DFT results

ScMn6Ge6 (space group P6/mmm), Si substituting for Ge (site 3 of 3), 1 in 18
functional: r2SCAN
lattice constant a: 5.096 Å
lattice constant c: 8.115 Å
mean distance from the doped site to its 8 nearest neighbours: 2.630 Å
change in volume per atom: -0.402 %